DFT results

Crystal	Space group	System	Functional	Remark	Result
Cd3PbTe4	Pmm2	-	HSE06	without LO-TO splitting	highest zone-center phonon frequency 144 cm-1
Ag4RhNi	I422	-	PBEsol+SOC	-	net magnetic moment 0.17 μB/atom
H2HgF4	C2/m	at 1.5 GPa	optB88-vdW	-	lowest optical phonon at the zone centre (negative if imaginary) 103.9 cm⁻¹
LiYPdSn	F-43m	-	GGA-PBEsol	doubtful	mean electronic relative permittivity 21.07; mean lattice thermal conductivity at 300 K 5.402 W/(m K); mean lattice thermal conductivity at 300 K with a single isotope of each element 5.706 W/(m K); long-wavelength refractive index (mean over directions) 4.591
Sr2Pd2Ag	Immm	-	HSE03	-	calculated band gap 0.00 eV
BaSr2CaSe4	P2/m	-	DD-RSH-CAM	-	calculated smallest direct gap 3.599 eV
Y3Lu3WO12	R3	-	BLYP	doubtful	hole mass (harmonic mean over directions) 2.262 m_e
LuScB2O6	R-3	+0.5% uniaxial strain along [0001]	CAM-B3LYP	-	calculated band gap 9.95 eV
Hg2Cd2Se3Te	P-4m2	-	LDA	-	calculated band gap 0.00 eV
Mg2HfZr7Zn2	I4mm	+1% uniaxial strain along [001]	HSE06	-	calculated band gap 0.00 eV
TaNbGe	Fmmm	+2% uniaxial strain along [001], other dimensions held	SevenNet-0 (machine-learned potential)	-	lowest optical phonon at the zone centre (negative if imaginary) 59.21 cm⁻¹
RuIrO4	Cmmm	-	LDA+U	-	calculated band gap 0.00 eV